DFT results

Formula & System & Theory & Remark & Most stable charge state for E$_{F}$ at the valence band maximum of orthorhombic Hf$_{0.5}$Zr$_{0.5}$O$_{2}$ [e] & Stable charge state (E$_{F}$ at CBM of orthorhombic Hf$_{0.5}$Zr$_{0.5}$O$_{2}$) [e] \\
\hline
V_O + 2H defect close to the orthorhombic Hf$_{0.5}$Zr$_{0.5}$O$_{2}$(100)/amorphous Al$_{2}$O$_{3}$ interface & distance from interface 1 into the amorphous Al$_{2}$O$_{3}$: 0.7 Å & DFT-HSE06 & one site in one model; shallow levels aren't counted; the passivant doesn't stay bonded at the defect & 4 & 0.00 \\